Simulation summary

According to DFT (r2SCAN), TaCaNaKAs3 (space group Pnma) has a shear modulus of 19 GPa and a Young's modulus of 47 GPa.
According to r2SCAN+rVV10, Bi2InZnCs2 (space group P-4m2) has a shear modulus of 7 GPa and a Young's modulus of 20 GPa.
According to DFT (r2SCAN), Ag2GeS3 (space group Cmc21) has a shear modulus of 14 GPa and a Young's modulus of 40 GPa.
At the r2SCAN+rVV10 level, LaAg8Te6 (space group R-3) shows a shear modulus of 13 GPa and a Young's modulus of 34 GPa.
According to DFT (r2SCAN), strontium fluoroberyllate (SrBeF4) (space group P21/c) has a shear modulus of 27 GPa and a Young's modulus of 70 GPa.
According to DFT (r2SCAN), Ti3Re2C4 (space group R-3m) has a shear modulus of 215 GPa and a Young's modulus of 520 GPa.
At the r2SCAN+U level, Ti8Cu2O17 (space group P-1) shows a shear modulus of 24 GPa and a Young's modulus of 62 GPa.
At the r2SCAN+rVV10 level, Sn5AlCd5Ag12GdTe12Se12 (space group C2) shows a shear modulus of 12 GPa and a Young's modulus of 34 GPa.
At the DFT (r2SCAN) level, Fe3WB4 (space group Pm) shows a shear modulus of 160 GPa and a Young's modulus of 395 GPa.
At the DFT (r2SCAN) level, MgZnWO5 (space group C2/m) shows a shear modulus of 29 GPa and a Young's modulus of 74 GPa.
At the r2SCAN+rVV10 level, Hg(HF2)F·H2O (space group P21/m) shows a shear modulus of 12 GPa and a Young's modulus of 33 GPa.
According to DFT (r2SCAN), Ti3Sc2B2C4 (space group P63/mmc) has a shear modulus of 169 GPa and a Young's modulus of 403 GPa.